the aqueous cleavage of the Si-N bond of SiF2-NH in the ring SiF2NH(SiH2NH)2 (a cluster model of silicon nitride) by water (helped by H3PO4), 3 further explicit waters, etchant at 1 mol/L, associative path
functional: PBE0-D3(BJ)/SMD//B3LYP-D4
remark: this method missed its lab check
ΔG of the reactant complex vs. separated reactants (25 °C): 25.0 kJ mol⁻¹
free-energy difference at 25 °C (first intermediate, an adduct, minus separated reactants): 25.3 kJ mol⁻¹
Gibbs free energy of the second transition state (H transfer) relative to the separated reactants at 25 °C: 27.7 kJ mol⁻¹
Gibbs energy ΔG of the 2nd intermediate (addition complex) relative to the infinitely separated reactants at 25 °C: 7.3 kJ mol⁻¹
free energy of the Si–O bond-forming transition state TS3 relative to the isolated reactants at 25 °C: 41.8 kJ mol⁻¹
ΔG(INT3, adduct) vs. separated reactants at 25 °C: 9.8 kJ mol⁻¹

aq. H₂SO₅ oxidation of SiH(OH)₂-GeH₃ (Si-Ge bond, SiGe cluster model), 1 mol dm⁻³ preassociated etchant, 3 further water molecules treated explicitly, oxidation in more than one elementary step
functional: LC-ωPBE-D3(BJ)/SMD//B3LYP-D4
remark: this method missed its lab check
ΔG of the reactant complex vs. separated reactants (25 °C): 12.9 kJ mol⁻¹
Gibbs energy change at 25 °C on going from the separated reactants to transition state 1 (Si-O formation accompanied by 2 H transfers): 49.9 kJ mol⁻¹
free-energy difference at 25 °C (first intermediate, an adduct, minus separated reactants): 46.4 kJ mol⁻¹
Gibbs energy ΔG of the 2nd intermediate (addition complex) relative to the infinitely separated reactants at 25 °C: 40.0 kJ mol⁻¹
ΔG_TS3 (relative to separated reactants, Ge-O formation, Si-Ge cleavage, O-O cleavage, H transfer, T = 25 °C): 94.7 kJ mol⁻¹
G(product complex) − G(separated reactants) at 25 °C: -472.0 kJ mol⁻¹

aqueous cleavage of the Ge-Ge bond of Ge(OGeH3)2(GeH3)-GeH3 (a cluster model of germanium under its native oxide) by HF, with 3 extra explicit water molecules and 1 M etchant, via an associative route
functional: ωB97M-V/C-PCM//B3LYP-D4
remark: this method missed its lab check
ΔG of the reactant complex vs. separated reactants (25 °C): 32.6 kJ mol⁻¹
Gibbs energy change at 25 °C on going from the separated reactants to transition state 1 (Ge-F formation accompanied by 2 H transfers): 71.7 kJ mol⁻¹
free-energy difference at 25 °C (first intermediate, an adduct, minus separated reactants): 65.6 kJ mol⁻¹
Gibbs free energy of the second intermediate (bond cleaved, new group on the central atom) relative to the separated reactants at 25 °C: 125.8 kJ mol⁻¹
free energy of the H-transfer transition state TS3 relative to the isolated reactants at 25 °C: 121.4 kJ mol⁻¹
G(product complex) − G(separated reactants) at 25 °C: 7.6 kJ mol⁻¹

reaction in water in which H₂O₂, acting with HCl, oxidizes the Si–Ge bond of SiH₃-GeH₃ (a molecular model of SiGe), 3 extra waters included explicitly, relative to the preassociated etchant at 1 M, single-step oxidation path
functional: ωB97M-V/C-PCM//B3LYP-D4
remark: this method missed its lab check
ΔG of the reactant complex vs. separated reactants (25 °C): 41.1 kJ mol⁻¹
relative Gibbs energy of the TS referenced to separated reactants (Si-O forms, Ge-O forms, Si-Ge breaks, O-O breaks, 2 H transfers, 25 °C): 132.9 kJ mol⁻¹
G(product complex) − G(separated reactants) at 25 °C: -408.3 kJ mol⁻¹

aq. H₂O₂ oxidation of SiH₂(GeH₃)-GeH₃ (Si-Ge bond, SiGe cluster model), 1 additional explicit water molecule(s), etchant 1 mol/L, single-step oxidation
functional: LC-ωPBE-D3(BJ)/SMD//B3LYP-D4
remark: this method missed its lab check
ΔG of the reactant complex vs. separated reactants (25 °C): 28.7 kJ mol⁻¹
relative free energy of the TS (Si-Ge and O-O cleavage with Si-O and Ge-O formation, separated reactants = 0, 25 °C): 149.7 kJ mol⁻¹
G(product complex) − G(separated reactants) at 25 °C: -391.7 kJ mol⁻¹

Si nitride Si-N scission by HF (Si(NH₂)₂(OH)-NHSiH₃ cluster, aqueous phase), no added explicit waters, c(etchant) = 1 mol dm⁻³, via an associative pathway
functional: PBE0-D3(BJ)/SMD//B3LYP-D4
remark: this method missed its lab check
ΔG of the reactant complex vs. separated reactants (25 °C): -17.4 kJ mol⁻¹
Gibbs free energy change at 25 °C from the separated reactants to transition state 1 (Si-F bond-forming step): 12.9 kJ mol⁻¹
free-energy difference at 25 °C (first intermediate, an adduct, minus separated reactants): -71.0 kJ mol⁻¹
Gibbs free energy of the second transition state (H transfer) relative to the separated reactants at 25 °C: 35.2 kJ mol⁻¹
Gibbs energy ΔG of the 2nd intermediate (addition complex) relative to the infinitely separated reactants at 25 °C: -6.7 kJ mol⁻¹
Gibbs free energy of TS3 (Si-N bond cleavage) relative to the separated reactants at 25 °C: -0.2 kJ mol⁻¹

the aqueous cleavage of the Ge-N bond of GeF3-NH2 (a cluster model of the oxidised surface of a nitride of Ge) by H2O2 (keeping its O-O bond), 3 further explicit waters, etchant at 1 mol/L, associative path
functional: r2SCAN-D4/SMD//B3LYP-D4
remark: this method missed its lab check
ΔG of the reactant complex vs. separated reactants (25 °C): 26.2 kJ mol⁻¹
free-energy difference at 25 °C (first intermediate, an adduct, minus separated reactants): -9.3 kJ mol⁻¹
Gibbs free energy of the second transition state (H transfer) relative to the separated reactants at 25 °C: -11.8 kJ mol⁻¹
Gibbs energy ΔG of the 2nd intermediate (addition complex) relative to the infinitely separated reactants at 25 °C: -21.1 kJ mol⁻¹
ΔG(INT3, adduct) vs. separated reactants at 25 °C: -51.6 kJ mol⁻¹
Gibbs energy change from the isolated reactants to the fourth transition state (germanium–oxygen bond formation) at 25 °C: -43.8 kJ mol⁻¹

wet-etch step in which aqueous OH⁻ breaks the Si-O bond of the SiO₂ cluster model SiF₃-OSiH₃, with 6 extra explicit water molecules and 1 M etchant, via an associative route
functional: PBE0-D3(BJ)/SMD//B3LYP-D4
remark: this method missed its lab check
ΔG of the reactant complex vs. separated reactants (25 °C): 31.7 kJ mol⁻¹
free-energy difference at 25 °C (first intermediate, an adduct, minus separated reactants): -70.8 kJ mol⁻¹
Gibbs free energy change ΔG on going from the separated reactants to the second TS (Si–O bond formation) at 25 °C: -36.3 kJ mol⁻¹
Gibbs energy ΔG of the 2nd intermediate (addition complex) relative to the infinitely separated reactants at 25 °C: -42.0 kJ mol⁻¹
ΔG(INT3, adduct) vs. separated reactants at 25 °C: -18.8 kJ mol⁻¹
ΔG_IM4 relative to the sum of the isolated reactants (adduct, T = 25 °C): -25.8 kJ mol⁻¹

B-O bond cleavage in B(OH)₂-OSi(OH)₃ (a borosilicate glass cluster model) by F⁻ in aqueous solution, with 4 extra explicit water molecules and 1 M etchant, via an associative route
functional: r2SCAN-D4/SMD//B3LYP-D4
remark: this method missed its lab check
ΔG of the reactant complex vs. separated reactants (25 °C): -4.3 kJ mol⁻¹
Gibbs free energy change at 25 °C from the separated reactants to transition state 1 (B-F bond-forming step): 11.6 kJ mol⁻¹
Gibbs free energy of the intermediate (adduct) relative to the separated reactants at 25 °C: -16.0 kJ mol⁻¹
G_rel(TS2) at 25 °C (B–O bond rupture, isolated reactants = 0): 42.6 kJ mol⁻¹
G(product complex) − G(separated reactants) at 25 °C: -5.8 kJ mol⁻¹

Ta–O bond cleavage in TaO(OH)₂-OTaO(OH)₂ (a cluster model of Ta₂O₅) by F⁻ in aqueous solution, 1 M etchant, 6 more waters treated explicitly, bond from the metal to the incoming group forms first
functional: LC-ωPBE-D3(BJ)/SMD//B3LYP-D4
remark: this method missed its lab check; includes the metal's uptake of water; the metal may hold too few waters; forms with a further bridge, which can be much lower, were left out
ΔG of the reactant complex vs. separated reactants (25 °C): -107.6 kJ mol⁻¹
Gibbs free energy change at 25 °C from the separated reactants to transition state 1 (Ta-F bond-forming step): -87.7 kJ mol⁻¹
G(first intermediate) − G(separated reactants) at 25 °C (intermediate with the bond intact and a new non-water group on the metal): -139.3 kJ mol⁻¹
Gibbs free energy of the second transition state (H transfer) relative to the separated reactants at 25 °C: -104.4 kJ mol⁻¹
ΔG of the second intermediate vs. separated reactants (bond intact, new ligand other than H2O on the metal, 25 °C): -121.5 kJ mol⁻¹
Gibbs free energy of TS3 (Ta-O bond cleavage) relative to the separated reactants at 25 °C: -83.3 kJ mol⁻¹

zinc–oxygen bond breaking in Zn(OH)(H₂O)₂–OSn(OH)₃ on reaction with HCl in water (cluster model of an oxide of indium, gallium, zinc or tin, for example IGZO or ITO), microsolvated by 3 additional H2O, c(preassociated etchant) = 1 mol/L, entering ligand first adds to the metal center
functional: PBE0-D3(BJ)/SMD//B3LYP-D4
remark: this method missed its lab check; includes the metal's uptake of water; the metal may hold too few waters; forms with a further bridge, which can be much lower, were left out
ΔG of the reactant complex vs. separated reactants (25 °C): -122.5 kJ mol⁻¹
Gibbs free energy change at 25 °C from the separated reactants to transition state 1 (Zn-Cl bond-forming step): -118.1 kJ mol⁻¹
ΔG(INT) relative to isolated reactants (bond unbroken, new metal-bound group other than H₂O, T = 25 °C): -143.7 kJ mol⁻¹
G_rel(TS2) at 25 °C (Zn–O bond rupture, isolated reactants = 0): -114.8 kJ mol⁻¹

aqueous cleavage of the Si-O bond of Si(OH)₃-OB(OH)₂ (a cluster model of borosilicate glass) by two HF, associative route in 1 M pre-associated etchant with 3 extra explicit solvent waters
functional: ωB97M-V/C-PCM//B3LYP-D4
remark: this method missed its lab check
ΔG of the reactant complex vs. separated reactants (25 °C): 24.8 kJ mol⁻¹
Gibbs energy change at 25 °C on going from the separated reactants to transition state 1 (Si-F formation accompanied by 3 H transfers): 67.2 kJ mol⁻¹
free-energy difference at 25 °C (first intermediate, an adduct, minus separated reactants): 38.0 kJ mol⁻¹
Gibbs energy ΔG of the 2nd intermediate (addition complex) relative to the infinitely separated reactants at 25 °C: 27.1 kJ mol⁻¹
Gibbs free energy of TS3 (Si-O bond cleavage) relative to the separated reactants at 25 °C: 33.3 kJ mol⁻¹
G(product complex) − G(separated reactants) at 25 °C: 9.7 kJ mol⁻¹

Si-H bond cleavage in Si(SiH₃)(SnH₃)(OH)-H (a cluster model of SiGeSn) by F⁻ in aqueous solution, with 3 extra explicit water molecules and 1 M etchant, via an associative route
functional: PBE0-D3(BJ)/SMD//B3LYP-D4
remark: this method missed its lab check
ΔG of the reactant complex vs. separated reactants (25 °C): 14.9 kJ mol⁻¹
Gibbs free energy of the intermediate (adduct) relative to the separated reactants at 25 °C: 33.0 kJ mol⁻¹
TS2 free energy referenced to the infinitely separated reactants (Si–H bond rupture and 3-fold H transfer, 25 °C): 78.6 kJ mol⁻¹
G(product complex) − G(separated reactants) at 25 °C: -34.2 kJ mol⁻¹

aqueous cleavage of the Ge-Ge bond of Ge(OH)₃-GeH₃ (a cluster model of germanium) by HF with H₃O⁺, associative route in 1 M pre-associated etchant with 3 extra explicit solvent waters
functional: PBE0-D3(BJ)/SMD//B3LYP-D4
remark: this method missed its lab check
ΔG of the reactant complex vs. separated reactants (25 °C): 10.1 kJ mol⁻¹
Gibbs energy change at 25 °C on going from the separated reactants to transition state 1 (Ge-F formation accompanied by 2 H transfers): 43.6 kJ mol⁻¹
free-energy difference at 25 °C (first intermediate, an adduct, minus separated reactants): 19.1 kJ mol⁻¹
Gibbs free energy change from the separate reactants to transition state 2 (Ge–Ge bond rupture with 2 H transfers) at 25 °C: 174.2 kJ mol⁻¹
Gibbs free energy of the second intermediate (bond cleaved, new group on the central atom) relative to the separated reactants at 25 °C: 172.6 kJ mol⁻¹
G(product complex) − G(separated reactants) at 25 °C: 24.6 kJ mol⁻¹

cleavage of the Al–Sb bond by HCl in water for the AlCl₂(H₂O)-SbH₂ cluster model of AlSb, 3 additional explicit water molecules, 1 M preassociated etchant, direct pathway without adduct formation
functional: ωB97M-V/C-PCM//B3LYP-D4
remark: this method missed its lab check; includes the metal's uptake of water; the metal may hold too few waters
ΔG of the reactant complex vs. separated reactants (25 °C): 7.2 kJ mol⁻¹
relative Gibbs free energy of transition state 1 (H transfer, 25 °C, separated reactants = 0): 41.4 kJ mol⁻¹
G_rel of the intermediate (bond retained, no new ligand but H₂O on the metal, T = 25 °C, isolated reactants as zero): -73.7 kJ mol⁻¹
free-energy barrier height of TS2 vs. free reactants (Al–Cl made, Al–Sb broken), 25 °C: -15.8 kJ mol⁻¹
G(product complex) − G(separated reactants) at 25 °C: -89.9 kJ mol⁻¹

wet-etch step in which aqueous OH⁻ breaks the Mo-O bond of the MoO₃ cluster model MoO₂(OH)-OMoO₂OH, with 1 more explicit water and 1 M etchant, by hydrolysis
functional: ωB97M-V/C-PCM//B3LYP-D4
remark: this method missed its lab check; includes the metal's uptake of water; the metal may hold too few waters; with so few waters the separated reactants lie too high, so the etchant seems too reactive; forms with a further bridge, which can be much lower, were left out
ΔG of the reactant complex vs. separated reactants (25 °C): -123.5 kJ mol⁻¹
Gibbs free energy of activation for Mo–O bond cleavage at 25 °C relative to the separated reactants: -137.9 kJ mol⁻¹
G(product complex) − G(separated reactants) at 25 °C: -135.7 kJ mol⁻¹